Computed values

gaseous GaMe2(OtBu)⁺, doublet, cation of: (tert-butoxo)dimethylgallium | ωB97X-D3(BJ) | Hirshfeld charge q(Ga): 0.64 e | Hirshfeld group charge of each methyl ligand: -0.02 e | Hirshfeld charge of the tert-butoxy group: 0.41 e | Hirshfeld spin population on the Ga atom: 0.01 | Hirshfeld spin on each CH₃ ligand: 0.02 | net spin population on the t-butoxy moiety from Hirshfeld partitioning: 0.95